Simulation summary

| Crystal | Symmetry | System | Functional | Remark | Result | measured |
|---|---|---|---|---|---|---|
| Sr2ZrTiO6 | P4/mmm, #123 | at 10 GPa | DFT (PBEsol) | doubtful | hole eff. mass (directional harmonic avg.) 1.249 m_e | - |
| ZrGeO4 | R-3m | +3.6% shear strain between [1-100] and [0001] | r2SCAN meta-GGA | doubtful | hole eff. mass (directional harmonic avg.) 2.485 m_e | - |
| CsAuC2N2 | R-3 | - | DFT (PBEsol) | doubtful | hole eff. mass (directional harmonic avg.) 1.803 m_e | - |
| PbSbAsO6 | P-31c, #163 | -2.4% biaxial strain in the (0001) plane | DFT-LDA | - | hole eff. mass (directional harmonic avg.) 0.587 m_e; strain energy Es 14.79 meV/atom; ⟨σ∥⟩ (tension positive) -7.538 GPa | - |
| SrAl2HfO6 | P4/mmm, #123 | - | DFT (PBEsol) | - | hole eff. mass (directional harmonic avg.) 1.785 m_e | - |
| ordered PbS0.25Se0.75 | Pmm2, #25 | - | r2SCAN+rVV10 | - | hole eff. mass (directional harmonic avg.) 0.204 m_e | - |
| Hf2SnPtS8 | P2/m | - | PBE+D3(BJ) | - | hole eff. mass (directional harmonic avg.) 0.638 m_e; G_Hill 28.55 GPa; E_Hill 69.66 GPa; Poisson's ratio (Voigt–Reuss–Hill average) 0.220 | - |
| Ga2Te2ClI | - | sheet | PW91 | - | hole eff. mass (directional harmonic avg.) 0.392 m_e | - |
| ordered Mg0.25Zn0.75O | P3m1, #156 | -1% uniaxial strain along [0001] | DFT (PBEsol) | doubtful: the differences between the cells may be largely numerical noise or rounding | hole eff. mass (directional harmonic avg.) 0.618 m_e | - |
| 27R-SiC | - | +2% uniaxial strain along [1-100], other dimensions held | DFT-LDA | - | hole eff. mass (directional harmonic avg.) 0.591 m_e | unstrained SiC (phase not stated): hole mass 1 m_e |
| YLuAl6O12 | P1, #1 | - | r2SCAN meta-GGA | doubtful | hole eff. mass (directional harmonic avg.) 3.449 m_e | - |
| TiSi2O6 | C222, #21 | +1.5% biaxial strain in the (001) plane, other dimensions held | r2SCAN meta-GGA | - | hole eff. mass (directional harmonic avg.) 2.222 m_e; strain energy Es 4.681 meV/atom; ⟨σ∥⟩ (tension positive) 3.550 GPa | - |
| BaSrPbSnO6 | P3m1 | - | DFT (PBEsol) | - | hole eff. mass (directional harmonic avg.) 2.412 m_e | - |
| InAlSb2 | P-4m2 | - | DFT (PBE) | - | hole eff. mass (directional harmonic avg.) 0.104 m_e | - |
| TiO2(B) | C2/m, #12 | +0.75% biaxial strain in the (100) plane | DFT (PBEsol) | - | hole eff. mass (directional harmonic avg.) 3.382 m_e; strain energy Es 1.126 meV/atom; ⟨σ∥⟩ (tension positive) 2.173 GPa | unstrained TiO2 (anatase, I41/amd): hole mass 0.8 m_e (298 K) |
| Nb2MnCoSb2 | R3m | - | DFT-LDA | doubtful: the gap is so narrow that the bands may be inverted | hole eff. mass (directional harmonic avg.) 0.613 m_e | - |